{"compound": "VCu3Zn2", "space_group": "P4/mmm", "method": "HISS", "volume [Å³/atom]": 12.7}
{"compound": "CuAgCdSnS2Se2", "space_group": "P1", "method": "HISS", "volume [Å³/atom]": 24.4}
{"compound": "TaAu", "space_group": "P4/mmm", "system": "3 + 3 superlattice", "method": "PBEsol", "volume [Å³/atom]": 17.2}
{"compound": "cubic cesium hafnium bromide", "method": "PET-OMat-S (machine-learned potential)", "volume [Å³/atom]": 39.4}
{"compound": "CoRhSrAs2", "space_group": "I-4m2", "method": "HSE06", "volume [Å³/atom]": 18.6}
{"compound": "SnMg6O8", "space_group": "Fm-3m", "method": "r2SCAN+rVV10", "volume [Å³/atom]": 10.3}
{"compound": "Zn2Be2Se3Te", "space_group": "R3m", "method": "sX-LDA", "volume [Å³/atom]": 20.8}
{"compound": "Al2In3Ta3", "space_group": "P-62m", "method": "HSE06", "volume [Å³/atom]": 18.6}